- bare NiAl(110) surface, surface Al atom (bonded to 6 Ni and 4 Al, and to Cl of the adsorbate; level with the adsorbate-free surface's top heavy atom) beside reacted Si2Cl6 (split into Cl5Si2 (on Ni) and Cl (on Al and Ni)), 1.08 nm⁻² coverage: r2SCAN+rVV10 (remark: other products may be lower) distance from Al to its nearest bonded Ni neighbour 2.43 Å, longest Al–Ni bond 2.60 Å, length of the shortest aluminum–aluminum bond 2.83 Å, d_max(Al–Al) 2.97 Å, bond length between surface Al and adsorbate Cl 2.32 Å